Simulation summary

r2SCAN gives Li2PbPd (331) (space group #216) a surface energy of 0.76 J/m^2.

r2SCAN predicts that K2NiF4-type HfO4Sr2 (110) has a surface energy of 1.07 J/m^2.

r2SCAN+rVV10 predicts that AcAs4KRh4 (100) (space group #12) has a surface energy of 0.80 J/m^2.

PBE predicts that AcB2Ir2 (10-10) (space group #180) has a surface energy of 1.14 J/m^2.

r2SCAN+rVV10 gives bismuth oxyselenide (103) (space group #139) a surface energy of 0.67 J/m^2.

r2SCAN+rVV10 predicts that half-Heusler AuBiYb (111) has a surface energy of 1.03 J/m^2.

r2SCAN predicts that NiSiZr (101) (space group #62) (no spin) has a surface energy of 2.08 J/m^2.

r2SCAN+rVV10 predicts that ThCr2Si2-type As2BaRh2 (001) has a surface energy of 0.81 J/m^2.

r2SCAN+D4 gives the (11-20) surface of GeI2 (space group R-3) a surface energy of 0.14 J/m^2.

PBE predicts that CCsP2Ta2 (001) (space group #123) (another cut) has a surface energy of 0.37 J/m^2.

PBE gives the (0001) surface of Na2Ta3Se6 (space group P-62m) (another cut) a surface energy of 0.54 J/m^2.

r2SCAN gives Li2O2Sr (01-12) (space group #164) a surface energy of 0.64 J/m^2.